formula & space group & theory & magnitude of the Ti quadrupole coupling constant [MHz] & highest ν$_{NQR}$(Ti) [MHz] \\
\hline
rubidium neptunium titanium oxide (RbNpTiO$_{5}$) & No. 15 & r²SCAN+U & 10.7 & 2.24 \\